With r²SCAN, we obtain for PdCo$_2$Ti$_8$Sb$_4$ (I$\bar{4}$2m) a closest Co–Co contact distance of 2.47 Å, a d$_{NN}$(Ti–Co) of 2.52 Å and a d$_{NN}$(Pd–Sb) of 2.62 Å.
With r²SCAN, we obtain for CuK$_3$F$_6$ (P2$_1$/c) a d$_{NN}$(Cu–F) of 1.89 Å and a d$_{NN}$(K–F) of 2.53 Å.